1. the gas-phase dissociative electron attachment e⁻ + Al(NH2) → Al⁻ + NH2: PBE0-D3(BJ)//ωB97X-D3(BJ) (remark: not checked against measurements) thermodynamic threshold energy at 0 K 3.70 eV
2. the gas-phase dissociative electron attachment e⁻ + SiI → Si⁻ + I: PBE0-D3(BJ)//ωB97X-D3(BJ) (remark: not checked against measurements) thermodynamic threshold energy at 0 K 1.69 eV